Simulation summary

Formula & System & Method & Remark & Result \\
\hline
gaseous GeH3(CF3) & name: (trifluoromethyl)germane & binary-encounter-Bethe (BEB) theory on G0W0 levels//ωB97X-D3(BJ) & not checked against measurements & total electron impact ionisation cross-section at 200 eV 7.83 Å²; total electron impact ionisation cross-section at 500 eV 4.93 Å²; total electron impact ionisation cross-section at 1000 eV 3.08 Å² \\
theta-Al2O3 & Hf–Mg defect pair (Hf_{Al}–Mg_{Al}), charge -1, spin 1/2, on the Al site with 6 O at a mean 1.93 Å and the Al site with 6 O at a mean 1.93 Å, about C1 symmetry, nucleus: Al with 6 O at 1.82 to 1.94 Å, 3.04 Å from the atom with the most spin & DD-PBE0 on HSE06 geometries & - & spin density integrated over the atom's Voronoi cell 0.010 electrons \\
the reaction CH3OH* → CH3O* + H* on Ir(211) precovered with 1.6 (Cp) per nm² & 1.82 nm² cell & harmonic transition-state theory on optB88-vdW//rev-vdW-DF2 & the same calculation in rev-vdW-DF2 missed its lab check on clean surfaces' barriers; any barrier to entering the layer is left out & log10(s_r) at 300 °C, with s_r the reactive sticking coefficient without blocking by the layer -0.2 \\
zinc telluride ZnTe & Si at the Zn position, uncharged, Si shifted off its lattice site, akin to an interstitial next to a vacancy, 1E20 defects per cm³, temperature 300 K, relaxation-time approx. & r²SCAN + T-matrix and Boltzmann transport & this method missed its lab check & frequency below which phonons carry 50% of the heat 0.88 THz; phonon mean free path at 50% cumulative thermal conductivity 360 nm \\
H-passivated AlN(0001), except at the reaction site & reaction H2(g) + C2H5* → H* + C2H6(g) (exchange with a surface group; the molecule's H atom bonds to the surface group's C atom, and the rest of the molecule stays on the surface) at a surface Al atom, 3/4 ML H, with an H-terminated Al neighbour, 1.00 nm² supercell & r²SCAN+rVV10 & - & ZPE(TS) − ZPE(separated reactants) 0.14 eV \\
loss of one O atom from adsorbed MoO2I2 to the Mo(110) surface, leaving MoOI2* and O*, at a CH3 precoverage of 7.1 per nm² & periodic surface cell of 1.12 square nanometres & r²SCAN+rVV10//rev-vdW-DF2 & the same calculation in rev-vdW-DF2 missed its lab check on clean surfaces' barriers; the saddle has no imaginary mode on a rigid slab & activation energy (E_a) relative to the adsorbed reactant state 0.66 eV; E_TS relative to the gas-phase reactant -3.31 eV; transition-state destabilization relative to the clean surface, both energies referenced to the gas (positive = less stable) 3.25 eV \\
Zr(CH3C(CH2)CH3)I3 adsorbed on Al-terminated D023-ZrAl3(110) & - & rev-vdW-DF2 & this method missed its lab check & formation energy ΔE_f with respect to solid zirconium and gaseous CH4, HI and H2 -3.65 eV \\
a-In–Ga–Zn–O with cation ratio In:Ga:Zn = 1:1:4 & Zn atom (neighbours O at 1.96, 1.98 and 1.99 Å; H at 1.64 Å; nearest metal Zn at 2.97 Å; 1.64 Å from the defect) at interstitial H (charge -1; as H on metal; nearest metals Zn at 1.6 Å, Zn at 1.7 Å, Ga at 3.0 Å, Ga at 3.1 Å and Zn at 3.6 Å) & HSE06 on r²SCAN geometries & such values missed their lab check; a learned potential made the glass; usually not the lowest form at this charge & ⁶⁷Zn quadrupolar coupling constant C_Q -6.1 MHz; asymmetry η_Q of the quadrupole coupling tensor 0.69 \\
HCOOH* dissociation to COOH* + H* on Cl/Ru(0001) with 5.9 Cl atoms/nm² & periodic surface cell of 1.02 square nanometres & RPBE//rev-vdW-DF2 & not checked against measurements & reaction energy relative to isolated adsorbed species, without coadsorbate interactions -0.04 eV \\
tungsten substituted for silicon at the coincidence interface between silicon-terminated CoSi2(111) and ruthenium (0001) & 1 solute per 0.86 nm², 7:13 surface unit cell match, twist angle 5.2°, Ru strain 2% and 2% & RPBE & the same calculation in r2SCAN missed its lab check; an idealized interface, with no sites tried inside the Ru; the conductor would break within itself first & Δ(2γ_int) per solute atom in the Rice-Wang model, solute on the CoSi2 fracture surface (negative = embrittling) -0.27 eV \\
bare (110) surface of RuO2 & ordered monolayer of the phosphonic acid C4H11O3P (R-PO(OH)2 → RPO3H* + H*, R = butyl, H* on a surface anion), areal density 2.55 nm⁻², 1-molecule supercell & r²SCAN+rVV10 on rev-vdW-DF2 geometries & not checked against measurements; r2SCAN+rVV10's magnetism here may be an artefact & work function of the bare surface 5.61 eV \\
V_O + H near the HfO2/Ge(001) interface & located 0.4 Å into the amorphous HfO2 film from interface 1, the upper (001) germanium surface & r²SCAN & one site in one model; includes a wider rearrangement of the stack; the passivant doesn't stay bonded at the defect; not checked against measurements & binding energy of H relative to a free H atom (positive if bound), charge state -1 before and after binding 3.09 eV \\
OH-terminated α-cristobalite SiO2(101) with 4.9 OH nm⁻² as single silanols & reaction Ga-O-H* + InMe3 → Ga-O-InMe2* + CH4 (next cycle's ligand exchange; following O-H* + GaMe3 → O-GaMe2* + CH4 and then O-GaMe2* + H2O → O-GaMe(OH)* + CH4 and then O-GaMe(OH)* + H2O → O-Ga(OH)2* + CH4; the grafted Ga is bonded to one O and one OH of the surface), computational cell spanning 1.63 nm^2 & transition-state theory on RPBE//r²SCAN+rVV10 & r2SCAN+rVV10 missed its lab check on barriers; the reference surface relaxed to a lower form; the starting fragment isn't quite the equation's & decadic logarithm of the rate of passage over the barrier (s⁻¹ per empty site) starting from gas at 1 Torr and 400 °C -1.9; decadic logarithm of the unimolecular rate constant (s⁻¹) for reaction of the adsorbed complex at 100 °C 7.7 \\
N dangling-bond site backed by two Si with H added, close to the Si3N4/polar-GaN interfaces & interface 2 between GaN (N face, (000-1)) and amorphous Si3N4, 3.4 Å into the Si3N4 & HSE & one site in one model; shallow levels aren't counted; a lower structure may be missing; a form with H as a separate proton is probably lower & q (E_VBM ≤ E_F ≤ E_CBM, GaN) 0.00 e \\
the reaction SiH2Cl2* → SiH2Cl* + Cl* on Si-terminated Mo3Si(110) precovered with 3.0 CO per nm² & 1.35 nm² cell & r²SCAN+rVV10//rev-vdW-DF2 & the same calculation in rev-vdW-DF2 missed its lab check on clean surfaces' barriers & activation barrier for the back reaction starting from separately adsorbed products 0.27 eV; E_TS relative to the gas-phase reactant -1.24 eV; transition-state destabilization relative to the clean surface, both energies referenced to the gas (positive = less stable) 0.11 eV \\
InAlP2 (P-4m2) with a substitutional Ge concentration of 3.4×10²⁰/cm³ (3.12% of Al lattice sites) & non-SOC calculation, ordered alloy host at its undoped r2SCAN lattice constants, periodic neutral impurity array & TASK on r²SCAN geometries & not checked against measurements & calculated average energy above E_v of the dopant-induced gap band in the majority-spin channel 1.86 eV; calculated E_bottom(in-gap impurity band, majority spin) − E_V 1.66 eV; calculated energy above E_v of the top of the majority-spin impurity band in the band gap 1.92 eV; proportion of majority-spin in-gap impurity band states occupied by electrons 99 %; dopant (Ge) contribution to the spin-majority defect band in the gap 30 %; contribution from the neighbours of Ge to the impurity band in the band gap (majority spin) 46 % \\
outward diffusion of O at the ferromagnetic Co(0001) surface & the most weakly bound atom of an adsorbed layer of 4.2 O atoms/nm² (2 per cell), with the others left on the surface, from its most stable site 2.15 to 4.3 Å deep to that up to 2.15 Å deep & rev-vdW-DF2 + harmonic transition-state theory & not checked against measurements; a lower route may have been missed & lg(k/s⁻¹) at 200 °C -2.1; lg(k/s⁻¹) at 300 °C 0.5; lg(k/s⁻¹) at 400 °C 2.4 \\
interstitial H near the interface of SiO2 on Si0.75Ge0.25(001) strained to Si & 0.6 Å into the amorphous SiO2 from interface 1, bonded to 1 Si at charge +1, bonded to 1 Si at charge -1 & TASK & one site in one model; shallow levels aren't counted; includes a wider rearrangement of the stack; its rebonding leaves an atom further out short of a bond & q(E_F = E_VBM), Si0.75Ge0.25 1 e; favored charge state under n-type-limit conditions, E_F = E_C of Si0.75Ge0.25 0.00 e \\
amorphous ternary oxide containing indium and gallium in a mole ratio of 2 to 1 & In atom (bonded to 5 O; 3.18 Å from the defect) at interstitial H (charge -1; as H on metal; nearest metals Ga at 1.7 Å, In at 1.9 Å, Ga at 3.0 Å, In at 3.2 Å and In at 3.4 Å) & r²SCAN & such values missed their lab check, which had only other elements; a learned potential made the glass; the structure isn't a minimum in HSE06; usually not the lowest form at this charge & ¹¹⁵In NQCC (C_Q) -258 MHz; asymmetry η_Q of the quadrupole coupling tensor 0.48 \\
BeO, layered hexagonal, buckling suppressed by constraint, Zn dopant on 41.7% of cation sites & unstressed, disorder represented by a single Be28Zn20O48 quasirandom cell & HSE06 on r²SCAN+rVV10 geometries & this method missed its lab check & calculated bandgap energy (counting any defect levels) 4.61 eV \\
bare RuAl(110) & C atom (bonded to H and 2 C, and to Al and Ru of the surface; one of 2 alike) of intact adsorbed RuCp2, coverage 1.00 per nm² & r²SCAN ΔSCF on r²SCAN+rVV10 geometries & its lab check passed, but had no case like this; partly dissociated, with a bond stretched by over 18%; at best metastable, as a reacted form is lower & binding energy of the C 1s photoemission line (zero at the Fermi level, calibrated using one measured line) 284.40 eV \\
single Bi adatom on one-layer WS2 & - & r²SCAN+rVV10 & this method missed its lab check on barriers & minimum activation energy for surface diffusion by hopping 0.015 eV \\
Ti atom occupying an Ta site in amorphous Ta50N32O18 & mean value over the sites sampled & PBEsol on r²SCAN geometries & not checked against measurements; a learned potential made the glass; sites were chosen for an easy hop of the host's atom & binding energy to a neighboring Ta vacancy (positive = attractive) -0.03 eV; difference in vacancy-mediated diffusion activation energy from Ta self-diffusion, taken as barrier difference less vacancy binding energy -0.28 eV \\
pristine Al(111) & W atom (in F4W; bonded to 4 F, and to Al of the surface) of the adsorbed product of the step WF5* → WF4* + F* (earlier: WF6 dissociates at its bond to F), coverage 0.91 × 10¹⁴ cm⁻² & RPBE ΔSCF on r²SCAN+rVV10 geometries & its lab check passed, but had no case like this; not fully relaxed in its magnetic state; may be in another magnetic state; its calibration, in a metal, may not carry over; the product may have lower forms; less sure for a transition metal in a compound & binding energy of the W 4f7/2 photoemission line (zero at the Fermi level, calibrated using one measured line) 32.03 eV \\